DFT-r2SCAN gives Pd5AgP in P4/mmm a mass per unit volume of 10.42 g/cm3, a formation energy with respect to competing phases of 6 meV/atom, a cohesive energy of the solid of 4.15 eV atom⁻¹ and a total DOS at the Fermi energy of 0.38 per eV per atom. DFT-PBEsol predicts that Sc2Si in No. 62 has a mass per unit volume of 3.45 g/cm3, a formation energy with respect to competing phases of 54 meV/atom and a total DOS at the Fermi energy of 0.57 per eV per atom. DFT-r2SCAN predicts that ZnGa2S4 in No. 111 has a mass per unit volume of 3.81 g/cm3, a formation energy with respect to competing phases of 9 meV/atom and a cohesive energy of the solid of 3.57 eV atom⁻¹. In experiments on ZnGa2S4 (defect chalcopyrite, I-4), the density is 3.8 g/cm³ (structure assignment uncertain). DFT-PBEsol predicts that CdAlBiTe in No. 160 has a mass per unit volume of 6.00 g/cm3, a formation energy with respect to competing phases of 48 meV/atom and a total DOS at the Fermi energy of 0.00 per eV per atom. DFT-r2SCAN predicts that K3SbS4 in Cmc21 has a mass per unit volume of 2.59 g/cm3, a formation energy with respect to competing phases of -42 meV/atom and a cohesive energy of the solid of 3.19 eV atom⁻¹. DFT-r2SCAN gives CaHf4N5 in No. 87 a mass per unit volume of 11.47 g/cm3, a formation energy with respect to competing phases of 44 meV/atom, a cohesive energy of the solid of 6.99 eV atom⁻¹ and a total DOS at the Fermi energy of 0.23 per eV per atom. DFT-r2SCAN predicts that Ti2CAs in No. 194 has a mass per unit volume of 5.72 g/cm3, a formation energy with respect to competing phases of 14 meV/atom, a cohesive energy of the solid of 5.97 eV atom⁻¹ and a total DOS at the Fermi energy of 0.64 per eV per atom. DFT-r2SCAN predicts that HgCdSeS in No. 160 has a mass per unit volume of 6.42 g/cm3, a formation energy with respect to competing phases of 28 meV/atom and a cohesive energy of the solid of 2.26 eV atom⁻¹. DFT-r2SCAN predicts that DyAuIn2 in I4/mmm has a mass per unit volume of 10.73 g/cm3, a formation energy with respect to competing phases of 28 meV/atom and a total DOS at the Fermi energy of 0.33 per eV per atom. optB86b-vdW predicts that Y3Mg2Ru in Cmmm has a mass per unit volume of 4.74 g/cm3, a formation energy with respect to competing phases of 17 meV/atom and a total DOS at the Fermi energy of 0.62 per eV per atom. DFT-r2SCAN gives Sr3MgTa2O9 in P-3m1 a mass per unit volume of 6.84 g/cm3, a formation energy with respect to competing phases of 10 meV/atom and a cohesive energy of the solid of 6.55 eV atom⁻¹. DFT-r2SCAN predicts that Sr2P in Fd-3m has a mass per unit volume of 2.71 g/cm3, a formation energy with respect to competing phases of 27 meV/atom, a cohesive energy of the solid of 3.36 eV atom⁻¹ and a total DOS at the Fermi energy of 0.07 per eV per atom. r²SCAN+rVV10 predicts that AgBiTe2 in No. 166 has a mass per unit volume of 8.18 g/cm3, a formation energy with respect to competing phases of 13 meV/atom, a cohesive energy of the solid of 2.87 eV atom⁻¹ and a total DOS at the Fermi energy of 0.04 per eV per atom. When AgBiTe2 (room-temperature phase, hexagonal) is measured, the density is 8.3 g/cm³ (298 K, not thermodynamically stable, X-ray). r²SCAN+U predicts that MnPd3O6 in No. 10 has a mass per unit volume of 7.23 g/cm3, a formation energy with respect to competing phases of 11 meV/atom and a total DOS at the Fermi energy of 0.11 per eV per atom. DFT-r2SCAN gives In2SbTe in No. 123 a mass per unit volume of 6.85 g/cm3, a formation energy with respect to competing phases of 115 meV/atom, a cohesive energy of the solid of 2.65 eV atom⁻¹ and a total DOS at the Fermi energy of 0.32 per eV per atom. r²SCAN+U+rVV10 gives SrMnCl4 in No. 13 a mass per unit volume of 3.13 g/cm3 and a formation energy with respect to competing phases of 26 meV/atom. r²SCAN+U gives alpha-Mg2V2O7 a mass per unit volume of 3.39 g/cm3 and a formation energy with respect to competing phases of -10 meV/atom. Measurements on Mg2V2O7 (triclinic, P-1) find a density of 3.1 g/cm³. DFT-r2SCAN predicts that shandite (Ni3Pb2S2) has a mass per unit volume of 8.69 g/cm3, a formation energy with respect to competing phases of 7 meV/atom and a total DOS at the Fermi energy of 0.46 per eV per atom. In experiments on Ni3Pb2S2 (R-3m), the density is 8.867 g/cm³ (β, shandite, X-ray). DFT-r2SCAN gives Ti3ON3 in I-43m a mass per unit volume of 4.49 g/cm3, a formation energy with respect to competing phases of 58 meV/atom, a cohesive energy of the solid of 6.54 eV atom⁻¹ and a total DOS at the Fermi energy of 0.20 per eV per atom. DFT-r2SCAN gives LiZn2F5 in No. 63 a mass per unit volume of 3.99 g/cm3, a formation energy with respect to competing phases of 39 meV/atom and a cohesive energy of the solid of 3.81 eV atom⁻¹. DFT-r2SCAN gives YbGa2 in P63/mmc a mass per unit volume of 8.61 g/cm3, a formation energy with respect to competing phases of -55 meV/atom, a cohesive energy of the solid of 3.24 eV atom⁻¹ and a total DOS at the Fermi energy of 0.29 per eV per atom. DFT-r2SCAN gives GdNiC2 in Amm2 a mass per unit volume of 8.01 g/cm3, a formation energy with respect to competing phases of -65 meV/atom, a cohesive energy of the solid of 6.36 eV atom⁻¹ and a total DOS at the Fermi energy of 0.25 per eV per atom. r²SCAN+rVV10 predicts that NbAs3O8 in No. 7 has a mass per unit volume of 5.19 g/cm3, a formation energy with respect to competing phases of 67 meV/atom and a cohesive energy of the solid of 4.93 eV atom⁻¹. DFT-r2SCAN gives Chevrel-phase YMo6S8 a mass per unit volume of 5.60 g/cm3, a formation energy with respect to competing phases of -29 meV/atom, a cohesive energy of the solid of 5.17 eV atom⁻¹ and a total DOS at the Fermi energy of 0.37 per eV per atom.